First-principles data

Co4Ni5 (I4/mmm), (100) surface, 7.4 Å film
functional: HSE06
remark: doubtful: it includes the strain energy of another functional's geometry
surface formation energy: 1.90 J/m²

(010) Mo3 Si4 Zr2 surface (#14), 10.1-Å-thick slab
functional: PBEsol
surface formation energy: 2.52 J/m²

Rh3Cu4 (I4/mmm), (110) surface, 9.4 Å film
functional: PBEsol
surface formation energy: 2.34 J/m²

(11-20) C4 Si2 Ti1 W1 surface (#156), 4.7-Å-thick slab
functional: rev-vdW-DF2
remark: doubtful: it includes the strain energy of another functional's geometry
surface formation energy: 2.37 J/m²

(110) Hf1 N5 Ti2 V2 surface (#139), 4.2-Å-thick slab
functional: LDA
remark: doubtful: it includes the strain energy of another functional's geometry
surface formation energy: 1.78 J/m²

(010) Cu7 Ni3 surface (#12), 3.5-Å-thick slab
functional: EAM (force field)
surface formation energy: 2.50 J/m²

(11-20) F6 Ge1 Sr1 surface (#166), 3.6-Å-thick slab
functional: BEEF-vdW
remark: doubtful: it includes the strain energy of another functional's geometry
surface formation energy: 0.27 J/m²

(111) Pb3 Yb1 surface (#221), 5.6-Å-thick slab
functional: HSE06
remark: doubtful: it includes the strain energy of another functional's geometry
surface formation energy: 0.46 J/m²